Computed values

[r²SCAN] tetragonal Nb5As4 (niobium arsenide) (space group No. 87): bulk modulus = 116 GPa
[BEEF-vdW, on RPBE's structures] ε-dititanium nitride (110) surface: adsorption energy of H by BEEF-vdW = -1.13 eV